First-principles data

Boltzmann equation in r2SCAN+rVV10 run on yttrium platinum bismuthide (space group #216), temperature: 300 finished: mean width of the phonons, as a share of their frequency, at 300 K by the Boltzmann equation in r2SCAN = 0.81 %, share of the lattice thermal conductivity that is tunnelling between modes at 300 K by the Boltzmann equation in r2SCAN = 0.44 %
Boltzmann equation in r2SCAN+rVV10 run on Ni₂InSbO₆ (space group #146), temperature: 300 finished: mean width of the phonons, as a share of their frequency, at 300 K by the Boltzmann equation in r2SCAN = 1.31 %, share of the lattice thermal conductivity that is tunnelling between modes at 300 K by the Boltzmann equation in r2SCAN = 1.42 %